DFT results

We ran DFT-LDA on PtPd2NiSi4 [Pm, no. 6] (remark: doubtful: it includes the strain energy of another functional's geometry) and found that its formation energy is -0.59 eV per atom.

We ran PET-OMat-S (machine-learned potential) on NbInBi [Cc, no. 9] and found that its formation energy is 0.05 eV per atom.

When EuAl2B2O7 [R-3c, no. 167] is calculated with PBE+U, the formation energy is -3.25 eV per atom.

We ran r²SCAN on TaHfSi [P3212] and found that its formation energy is -0.30 eV per atom.